Calculated properties

Task: estimate the rev-vdW-DF2 result for adsorbed H₂ on the aluminum-terminated (001) surface of θ-phase CuAl₂ precovered by 9.6 chlorine atoms per square nanometer (cell cross-section 1.46 nm^2) (remark: the surface itself rearranges; the layer has a lower arrangement that the search missed; may include a further rebuilding of the surface).
Answer: length of the H–H bond in the adsorbed state 0.75 angstrom